With PET-OMat-S (machine-learned potential), we obtain for Nb6Mg3Ag [Amm2] a K0 of 91 GPa. Calculations on AlS2 [P-1] with rev-vdW-DF2 yield a K0 of 23 GPa. Calculations on CsNa2TaSe3O [Cm] with SevenNet-0+D3(BJ) (machine-learned potential) yield a K0 of 17 GPa. Calculations on UAg2Si2 [I4/mmm] with PET-OMat-S (machine-learned potential) yield a K0 of 103 GPa. With PET-OMat-S (machine-learned potential), we obtain for CeNiPb [P6_3/mmc] a K0 of 73 GPa. Calculations on InB6As7 [R3] with SOGGA yield a K0 of 123 GPa. Calculations on NbRu4Al3 [P4/mmm] with r2SCAN yield a K0 of 233 GPa. With r2SCAN, we obtain for Pb3SnSe4 [Cmmm] a K0 of 52 GPa. With PBEsol, we obtain for KScTe2 [P63/mmc] a K0 of 33 GPa. With MACE-MPA-0 (machine-learned potential), we obtain for ZnGaAlSe4 [I-4] a K0 of 42 GPa. Calculations on Ti4Co [Ibam] with MACE-MPA-0 (machine-learned potential) yield a K0 of 109 GPa. With PBEsol, we obtain for NiCu4Ag2In2 [C2/m] a K0 of 130 GPa. Calculations on Zr3Bi2Sn [Cmcm] with HSE06 yield a K0 of 87 GPa. With PET-MAD-S 1.6 (machine-learned potential), we obtain for ScIr2Al [Fm-3m] a K0 of 196 GPa. Calculations on TaMoIrRh [Pmmm] with PET-OMat-S (machine-learned potential) yield a K0 of 263 GPa. Calculations on Zr2TaVGe2 [Immm] with r2SCAN yield a K0 of 158 GPa.